[Sn(C10H12N2O8)(H2O)2](aq) (square antiprismatic, singlet, ligand bound by 2 amine N and 4 carboxyl O; ligand, in any protonation state: ethylenediaminetetraacetate) was studied in ωB97M-V/SMD//B3LYP-D4 with no outer waters, where its IAO partial charge of Sn equals 1.82 e, its intrinsic atomic orbital charge on the ethylenediaminetetraacetate ligand equals -2.14 e, its ⟨q_IAO⟩ of the H₂O ligands equals 0.16 e and its most positive H atomic charge (IAO) equals 0.433 e.